Calculated properties

## Si-terminated NbSi2(10-12) with an adlayer of CHC, 1.53 nm² of surface per periodic cell
optB88-vdW//rev-vdW-DF2 results
remark: not checked against measurements; the surface itself rearranges
mean formation energy per adsorbate (6.5 per nm², against CH4(g) and H2(g)): 2.83 eV
mean formation energy per adsorbate (7.8 per nm², against CH4(g) and H2(g)): 2.96 eV
mean formation energy per adsorbate (9.1 per nm², against CH4(g) and H2(g)): 3.02 eV

## an adlayer of acac on Ru(10-15), 1.35 nm² cell, acac: acetylacetonate
optB88-vdW//rev-vdW-DF2 results
remark: not checked against measurements; a forced packing, past saturation
mean formation energy per adsorbate (5.2 per nm², against CH4(g), H2O(g) and H2(g)): 4.39 eV

## atomic Si adsorbed on Si-terminated Mo5Si3(110), 1.01 nm² of surface per periodic cell
r²SCAN+rVV10//rev-vdW-DF2 results
remark: not checked against measurements; lies above a mixture of thinner and denser layers in rev-vdW-DF2
mean formation energy per adsorbate (9.9 per nm², against SiH4(g) and H2(g)): -0.16 eV

## layer of F adatoms on the Si-terminated (112) surface of tetragonal WSi2, 1.24 nm² of surface per periodic cell
r²SCAN+rVV10//rev-vdW-DF2 results
remark: not checked against measurements
mean formation energy per adsorbate (0.8 per nm², against F2(g)): -4.75 eV
mean formation energy per adsorbate (2.4 per nm², against F2(g)): -4.69 eV
mean formation energy per adsorbate (4.8 per nm², against F2(g)): -4.60 eV

## H-adsorbed PtSi(011) (Si termination, axis order b < a < c), 1.58 nm² of surface per periodic cell
rev-vdW-DF2 results
remark: not checked against measurements; the surface itself rearranges
mean formation energy per adsorbate (15.2 per nm², against H2(g)): -0.08 eV
mean formation energy per adsorbate (17.7 per nm², against H2(g)): 0.01 eV
mean formation energy per adsorbate (20.3 per nm², against H2(g)): 0.08 eV
mean formation energy per adsorbate (23.4 per nm², against H2(g)): 0.18 eV

## CH3O-covered Si-terminated MnP-type RhSi(011) (cell setting b < a < c), 1.58 nm² of surface per periodic cell
optB88-vdW//rev-vdW-DF2 results
remark: not checked against measurements
mean formation energy per adsorbate (0.6 per nm², against CH4(g), H2O(g) and H2(g)): -0.30 eV
mean formation energy per adsorbate (2.5 per nm², against CH4(g), H2O(g) and H2(g)): -0.31 eV
mean formation energy per adsorbate (5.1 per nm², against CH4(g), H2O(g) and H2(g)): -0.33 eV

## layer of adsorbed SiCl on Si-terminated TiSi(210) (lattice parameters b < c < a), 0.97 nm² of surface per periodic cell
RPBE//rev-vdW-DF2 results
remark: not checked against measurements
mean formation energy per adsorbate (1.0 per nm², against SiH4(g), HCl(g) and H2(g)): -0.53 eV
mean formation energy per adsorbate (12.3 per nm², against SiH4(g), HCl(g) and H2(g)): 0.16 eV

## an adlayer of Cp on Si-terminated HfSi(210) (axes b < c < a), 1.07 nm² cell
optB88-vdW//rev-vdW-DF2 results
remark: not checked against measurements
mean formation energy per adsorbate (0.9 per nm², against CH4(g) and H2(g)): 4.35 eV
mean formation energy per adsorbate (1.9 per nm², against CH4(g) and H2(g)): 4.38 eV
mean formation energy per adsorbate (2.8 per nm², against CH4(g) and H2(g)): 4.49 eV
mean formation energy per adsorbate (3.7 per nm², against CH4(g) and H2(g)): 4.63 eV

## CH3C overlayer on Mo(110), 1.12 nm² of surface per periodic cell
rev-vdW-DF2 results
mean formation energy per adsorbate (8.9 per nm², against CH4(g) and H2(g)): 1.12 eV
mean formation energy per adsorbate (9.8 per nm², against CH4(g) and H2(g)): 1.30 eV
mean formation energy per adsorbate (10.7 per nm², against CH4(g) and H2(g)): 1.47 eV

## Si-terminated Mo3Si(110) with an adlayer of SiCl, 1.35 nm² of surface per periodic cell
optB88-vdW//rev-vdW-DF2 results
remark: not checked against measurements; at best metastable in rev-vdW-DF2; lies above a mixture of thinner and denser layers in rev-vdW-DF2
mean formation energy per adsorbate (10.3 per nm², against SiH4(g), HCl(g) and H2(g)): -1.01 eV
mean formation energy per adsorbate (11.1 per nm², against SiH4(g), HCl(g) and H2(g)): -0.86 eV

## HCOO overlayer on Ir(211), 1.09 nm² of surface per periodic cell
RPBE//rev-vdW-DF2 results
mean formation energy per adsorbate (8.2 per nm², against H2O(g), CH4(g) and H2(g)): 2.43 eV
mean formation energy per adsorbate (9.1 per nm², against H2O(g), CH4(g) and H2(g)): 2.70 eV
mean formation energy per adsorbate (11.0 per nm², against H2O(g), CH4(g) and H2(g)): 3.03 eV

## BH overlayer on Cu(111), 0.9 nm² of surface per periodic cell
rev-vdW-DF2 results
remark: at best metastable in rev-vdW-DF2
mean formation energy per adsorbate (17.7 per nm², against BH3(g) and H2(g)): -1.00 eV
mean formation energy per adsorbate (22.2 per nm², against BH3(g) and H2(g)): -0.82 eV

## (CH3)3CN(ads) layer on Mo2N(001) (β phase, Mo/N-term.), 1.08 nm² of surface per periodic cell
RPBE//rev-vdW-DF2 results
remark: not checked against measurements; a forced packing, past saturation
mean formation energy per adsorbate (4.6 per nm², against CH4(g), NH3(g) and H2(g)): 4.93 eV
mean formation energy per adsorbate (5.6 per nm², against CH4(g), NH3(g) and H2(g)): 5.96 eV

## atomic aluminum adsorbed as a layer on Ni(111), 0.85 nm² of surface per periodic cell
r²SCAN+rVV10//rev-vdW-DF2 results
remark: not checked against measurements
mean formation energy per adsorbate (1.2 per nm², against Al(s)): -0.38 eV
mean formation energy per adsorbate (9.4 per nm², against Al(s)): -0.84 eV
mean formation energy per adsorbate (11.8 per nm², against Al(s)): -0.81 eV
mean formation energy per adsorbate (14.2 per nm², against Al(s)): -0.81 eV
mean formation energy per adsorbate (15.3 per nm², against Al(s)): -0.78 eV
mean formation energy per adsorbate (18.9 per nm², against Al(s)): -0.48 eV

## atomic bromine on Al-terminated gamma-TiAl(110), 1.37 nm² of surface per periodic cell
RPBE//rev-vdW-DF2 results
remark: not checked against measurements
mean formation energy per adsorbate (0.7 per nm², against Br2(g)): -1.61 eV
mean formation energy per adsorbate (2.9 per nm², against Br2(g)): -1.59 eV

## atomic hydrogen adsorbed as a layer on Co(0001), 0.85 nm² of surface per periodic cell
RPBE//rev-vdW-DF2 results
remark: not checked against measurements
mean formation energy per adsorbate (16.5 per nm², against H2(g)): -0.29 eV
mean formation energy per adsorbate (18.8 per nm², against H2(g)): -0.28 eV
mean formation energy per adsorbate (21.2 per nm², against H2(g)): -0.19 eV
mean formation energy per adsorbate (23.5 per nm², against H2(g)): -0.13 eV